Computed values

According to DFT-LDA, Zr substituting for Hf (next to 3 C and 3 N) in Hf2CN in R-3m (25% Zr) has a density of states within about 0.4 eV of the Fermi level of 0.243 states/eV per atom. At the DFT (PBEsol) level, ScGa2Al3N6 in Cm shows a mean distance from Ga to its 4 nearest neighbours of 1.945 Å and a mean distance from Sc to its 4 nearest neighbours of 2.050 Å. According to hybrid DFT (HSE06), a P_S center (next to 4 Zn) in CdZn3S2Se2 in P3m1 (substitution level 1/8) (remark: doubtful) has a net spin moment of the cell of 0.000 μB and a largest spin moment on one atom of 0.007 μB. According to PET-OMat-S (machine-learned potential), a V_H× center (12-fold site) in Sr2H3I in P-3m1 (pure-element reservoirs, 24-atom supercell) has a formation energy of 0.95 eV. At the MS2 level, a neutral N interstitial in CrB-type CaSi in Cmcm (32-atom cell) shows a density of states within about 0.4 eV of the Fermi level of 0.296 states/eV per atom. According to DFT-LDA, GeSb2Se4 in R3m has a formation energy of -0.27 eV per atom. According to rigid-ion Morse (force field), Mg4ZnO5 in C2/m has a volume of 9.4 Å³ per atom. According to DFT (PBEsol), Tl3Zn in Imm2 has a volume of 25.9 Å³ per atom. At the MS2 level, a (100) slab of IrCoSi2 in P21 (slab thickness = 9.1 Å) (remark: doubtful: it includes the strain energy of another functional's geometry) shows a surface energy of 2.47 J/m². At the WC level, a (110) slab of GaP (slab thickness = 7.8 Å) shows an electron affinity of 4.09 eV. As measured, it has an electron affinity of 3.45 eV (single crystal, (110) face, cleaved surface, approximate preliminary value, photoemission). At the PET-OMat-S (machine-learned potential) level, BiSbSTe2 in Pm shows a bulk modulus of 13 GPa. According to DFT (PBEsol), an Ag_Mo center (14-fold site) in Ta3WMo2 in Amm2 (Ag doping level: 12.5%) has a density of states within about 0.4 eV of the Fermi level of 0.742 states/eV per atom. At the SevenNet-l3i5 (machine-learned potential) level, TiV3Pd4Si4 in Pm shows a shear modulus (Hill average) of 53.66 GPa, a Young's modulus (Hill average) of 146.2 GPa, a highest zone-centre vibration of the computed cell of 407.3 cm⁻¹, a Poisson's ratio (Hill average) of 0.362, a longitudinal speed of sound in a polycrystal of 5.907 km/s and a transverse speed of sound in a polycrystal of 2.744 km/s. According to MACE-MPA-0 (machine-learned potential), a Zn_Al center in Cu2InAlO4 in R-3m (substitution level 1/4) has a substitution energy of 3.72 eV. According to DFT (r2SCAN), a Mg_Al center (site 1 of 4) in Al2GaN3 in P3m1 (substitution level 1/16) has a lattice constant a of 3.138 Å, a lattice constant c of 15.24 Å, a mean distance from the doped site to its 4 nearest neighbours of 2.026 Å and a change in volume per atom of 0.892 %. At the DFT (r2SCAN) level, B substituting for C (next to 4 V and 2 W) in WVC2 in Pmm2 (12.5% B) shows a lattice constant a of 2.784 Å, a lattice constant b of 2.884 Å, a lattice constant c of 4.988 Å, a mean distance from the doped site to its 6 nearest neighbours of 2.200 Å and a change in volume per atom of 1.284 %. At the revPBE+D3(BJ) level, the (0001) surface of Cu3Ga in P63/mmc (8.5 Å film) shows a theoretical band gap of 0.00 eV. According to DFT (r2SCAN), a Ge_Al center (site 1 of 2) in ZnAl2S4 in I-4 (Ge doping level: 10%) has a net spin moment of the cell of 0.999 μB and a largest spin moment on one atom of 0.190 μB. At the DFT (PBE) level, HfZrS6 in Pm (remark: doubtful: it includes the strain energy of another functional's geometry) shows an energy of mixing from HfS3 and ZrS3 in the P21/m structure of 0.264 meV/atom. According to RPBE, Mg2AuCd in Fm-3m has a density of states within about 0.2 eV of the Fermi level of 0.281 states/eV per atom and a mean Fermi velocity of 12.84 10⁵ m/s. At the DFT (PBEsol) level, a (100) slab of TiNbO4 in Cmmm (slab thickness = 6.6 Å) shows a density of states within about 0.2 eV of the Fermi level of 0.453 states/eV per atom. At the DFT (PBEsol) level, a (010) slab of CoB in Pnma (slab thickness = 6.1 Å) shows a surface energy of 3.48 J/m². According to DFT (PBEsol), MgZnO2 in R3m has a lattice constant a of 3.232 Å and a lattice constant c of 15.69 Å. At the PET-OMat-S (machine-learned potential) level, WHfS4 in Pmma (remark: doubtful: it includes the strain energy of another functional's geometry) shows a formation energy of -0.98 eV per atom. At the DFT (PBE) level, In2SeS in Pmn21 shows a transverse speed of sound in a polycrystal of 1.668 km/s and an elastic Debye temperature of 181.0 K. According to PET-MAD-S 1.6 (machine-learned potential), YSc2InN4 in I4/mmm has a bulk modulus of 181 GPa. At the DFT (PBEsol) level, an In_Ag center in Pt2AgZn in Pmmm (biaxial ε∥ = +1% on (100) ≡ {100}_tet, doping level 1/8) shows a lattice constant a of 2.810 Å, a lattice constant b of 3.705 Å, a lattice constant c of 5.815 Å, a mean distance from the doped site to its 12 nearest neighbours of 2.822 Å and a change in volume per atom of 0.514 %. At the PET-MAD-S 1.6+D3(BJ) (machine-learned potential) level, a two-dimensional (2D) nanosheet of Ga2SeS in P3m1 (3-layer) shows a cleavage energy of 0.31 J/m². According to DFT (PBEsol), a (001) slab of clinoenstatite-type MgGeO3 (slab thickness = 10.2 Å) has an electron affinity of 3.77 eV. At the DFT (PBE) level, a (101) slab of W2B in I4/mcm (slab thickness = 7.3 Å) shows a density of states within about 0.2 eV of the Fermi level of 0.583 states/eV per atom. At the DFT (PBEsol) level, a (100) slab of TiMoSi2 in Pmn21 (slab thickness = 5.9 Å) shows a work function of 4.49 eV. At the PW91 level, the (010) surface of Ta2O5 in Cmmm (13.0 Å film) (remark: doubtful: it includes the strain energy of another functional's geometry) shows a surface energy of 0.64 J/m².